Calculated properties

BEEF-vdW on rev-vdW-DF2 geometries gives an ordered monolayer of the thiol C11H24OS (R-SH → RS* + ½ H2, R = 11-hydroxyundecyl) on unmodified RuAl (110) surface (molecules packed at 3.99 per nm², 1 to a cell) (remark: not checked against measurements; r2SCAN+rVV10's magnetism here may be an artefact) a SAM formation energy per molecule vs the unfunctionalized surface and gas-phase precursor (negative if exothermic) of -2.57 eV and a work function Φ of the uncoated substrate of 4.91 eV.
optB88-vdW on rev-vdW-DF2 geometries gives an ordered monolayer of the carboxylic acid C13H23F3O2 (R-COOH → RCOO* + H*, R = 12,12,12-trifluorododecyl, H* on a surface anion) on pristine anatase TiO2(101) (molecules packed at 3.88 per nm², 3 to a cell) (remark: not checked against measurements; protons moved, so the layer isn't quite the equation's product) a SAM formation energy per molecule vs the unfunctionalized surface and gas-phase precursor (negative if exothermic) of -2.78 eV.
r²SCAN+rVV10 on rev-vdW-DF2 geometries predicts that an ordered monolayer of the phosphonic acid C18H39O3P (R-PO(OH)2 → RPO3* + H2, R = octadecyl) on clean Ag(111) (molecules packed at 3.97 per nm², 2 to a cell) (remark: not checked against measurements) has a SAM formation energy per molecule vs the unfunctionalized surface and gas-phase precursor (negative if exothermic) of -1.44 eV and a work function Φ of the uncoated substrate of 4.55 eV.
rev-vdW-DF2 gives an ordered monolayer of the carboxylic acid C12H22O2 (R-COOH → RCOO* + ½ H2, R = undec-10-enyl) on clean Au(111) (molecules packed at 4.58 per nm², 1 to a cell) (remark: not checked against measurements; without the herringbone reconstruction) a SAM formation energy per molecule vs the unfunctionalized surface and gas-phase precursor (negative if exothermic) of -0.54 eV, a ΔE_rxn per unit area (vs uncoated surface + gas, negative if exothermic) of -2.5 eV/nm² and a work function Φ of the uncoated substrate of 5.44 eV.